First-principles data

[ωB97X-D3(BJ)] gaseous LuH3, name: lutetium trihydride: zero-point vibrational energy = 0.364 eV
[ωB97X-D3(BJ)] gaseous P(NH2)2⁺, singlet, cation of: diamidophosphorus: zero-point vibrational energy = 1.501 eV, lowest harmonic frequency = 375 1/cm, highest harmonic frequency = 3645 1/cm
[ωB97X-D3(BJ)] gaseous ZnMe(CF3)⁻, doublet, anion of: methyl(trifluoromethyl)zinc: zero-point vibrational energy = 1.263 eV
[ωB97X-D3(BJ)] gaseous FeH2⁺, quartet, rearranged, cation of: iron dihydride: zero-point vibrational energy = 0.368 eV
[ωB97X-D3(BJ)] gaseous InBr3(thf), name: tribromo(tetrahydrofuran)indium: zero-point vibrational energy = 3.332 eV
[ωB97X-D3(BJ)] gaseous AlH(OH)2⁺, doublet, cation of: hydridodihydroxoaluminium (remark: a structure keeps a stray imaginary mode): zero-point vibrational energy = 0.802 eV, highest harmonic frequency = 4011 1/cm
[ωB97X-D3(BJ)] gaseous Sn(NEtMe)3⁺, singlet, cation of: tris(ethylmethylamido)tin (remark: the ion is at best metastable): zero-point vibrational energy = 9.105 eV
[ωB97X-D3(BJ)] gaseous AlBr3⁻, doublet, anion of: aluminium tribromide: zero-point vibrational energy = 0.083 eV
[ωB97X-D3(BJ)] gaseous WCl5(OH2)⁺, singlet, cation of: aquapentachlorotungsten (remark: a structure keeps a stray imaginary mode): zero-point vibrational energy = 0.878 eV
[ωB97X-D3(BJ)] gaseous Cu(NMe2)2, name: bis(dimethylamido)copper: zero-point vibrational energy = 4.451 eV
[ωB97X-D3(BJ)] gaseous LaCl2(OMe)⁻, doublet, anion of: dichloro(methoxo)lanthanum: zero-point vibrational energy = 1.143 eV, lowest harmonic frequency = 18 1/cm, highest harmonic frequency = 3015 1/cm
[ωB97X-D3(BJ)] gaseous GeH3Br, name: bromogermane: zero-point vibrational energy = 0.669 eV, lowest harmonic frequency = 321 1/cm, highest harmonic frequency = 2220 1/cm
[ωB97X-D3(BJ)] gaseous CH3Cl⁻, doublet, in loosely held pieces, anion of: chloromethane: zero-point vibrational energy = 0.839 eV, lowest harmonic frequency = 112 1/cm, highest harmonic frequency = 3268 1/cm
[ωB97X-D3(BJ)] gaseous SbH2Br, name: bromodihydridoantimony: zero-point vibrational energy = 0.398 eV
[ωB97X-D3(BJ)] gaseous NbF5(CO), name: carbonylpentafluoroniobium: zero-point vibrational energy = 0.514 eV, lowest harmonic frequency = 74 1/cm, highest harmonic frequency = 2320 1/cm
[ωB97X-D3(BJ)] gaseous Co(C2H4)2, name: bis(ethylene)cobalt: zero-point vibrational energy = 2.881 eV